DFT results

orthorhombic ordered NiSi0.5Ge0.5 (Pmc2_1); DFT (PBEsol); a: 3.393 Å; cell length b: 5.640 Å; lattice parameter c: 5.226 Å; density: 7.242 g/cm^3; average nearest-neighbour interatomic distance: 2.294 Å; minimum atomic pair distance r_min: 2.270 Å
pyrargyrite Ag3SbS3 (R3c); DFT (PBEsol); a: 10.63 Å; lattice parameter c: 9.117 Å; vs experiment: a = 11.052, c = 8.718 Å (pyrargyrite, 299 K, X-ray diffraction)